First-principles data

Formula; Symmetry; Method; Remark; Result
amorphous ZrO2 with a HfPt overlayer; -; r2SCAN; a learned potential made the glass; "vacuum work function of the separated metal slab 3.72 eV; rigid work of separation 4.07 J/m2"
cubic ScSb (100) on cubic BaS (100); -; r2SCAN+rVV10; this method failed a lab check: work of separation; separation work 0.472 J/m2
In0.75Ga0.25As0.8125Sb0.1875/In0.1875Al0.8125As0.25Sb0.75 on InAs(001); -; HSE06 with spin–orbit coupling; -; "CBO (In0.1875Al0.8125As0.25Sb0.75 − In0.75Ga0.25As0.8125Sb0.1875) 1.26 eV; VBO (In0.75Ga0.25As0.8125Sb0.1875 − In0.1875Al0.8125As0.25Sb0.75) 0.0412 eV; computed bandgap of In0.75Ga0.25As0.8125Sb0.1875 0.164 eV; computed bandgap of In0.1875Al0.8125As0.25Sb0.75 1.46 eV"
bilayer Bi2S3; -; r2SCAN+rVV10; this method failed a lab check: work of separation; interfacial work of separation 0.270 J/m2
tellurium trioxide (TeO3); P-31c; G₀W₀@r2SCAN (with r2SCAN's spin-orbit coupling added); -; "computed direct bandgap Eg,dir (G0W0 with SOC) 2.89 eV; computed G₀W₀+SOC gap difference Eg(direct) − Eg(fundamental) 0.00 eV"
hexagonal Cr2AlC (0001) on tetragonal Zr3Ge (100); -; r2SCAN+rVV10; -; "separation work 3.94 J/m2; shortest interatomic distance across the interface 2.30 Å; Φ(Cr2AlC) − Φ(Zr3Ge) 1.18 eV"
P-3m1 MgO2H2(0001) on R-3m Sb2Te2Se(0001); -; r2SCAN+rVV10; -; "separation work 0.230 J/m2; shortest interatomic distance across the interface 2.62 Å; interfacial dipole shift -0.195 eV"
β-MoTe2 (001)/trigonal BaMg2Sb2 (0001) interface, coincidence cell 2; -; r2SCAN+rVV10 with HSE06 band edges; this method failed a lab check: a barrier's change between two metals on one substrate; "φBn 1.21 eV; φBp -0.0477 eV"
Ir5Zn2GaAl2; P4/mmm; PBEsol; -; computed bandgap energy 0.0 eV
fcc Au (111) on cubic ZnGa2O4 (111), coincidence cell 2; -; r2SCAN+rVV10; this method failed a lab check: work of separation; separation work 1.77 J/m2
tetragonal SiS2; I-42d; r2SCAN; -; magnetic moment 0.0 μ_B/atom
SrPtIn2; Cmcm; r2SCAN; -; "mass per unit volume 8.65 g cm⁻³; ΔE vs. competing phases -33 meV per atom; cohesive energy per atom 3.87 eV atom⁻¹; electronic DOS g(EF) 0.41 per eV per atom"
MoSi2/InAs (001); -; r2SCAN; -; interfacial energy σ 1.99 J/m2
monoclinic Ta2Te3 (20-1) on cubic RbCl (100); -; r2SCAN+rVV10; -; "shortest interatomic distance across the interface 3.60 Å; interfacial dipole shift 0.289 eV"
rock-salt KH (110) on tetragonal CsAgO (110); -; r2SCAN+rVV10; -; "separation work 0.512 J/m2; shortest interatomic distance across the interface 2.71 Å; interfacial dipole shift 0.311 eV"
rock-salt ZrC; Fm-3m; r2SCAN; -; computed bandgap energy 0.0 eV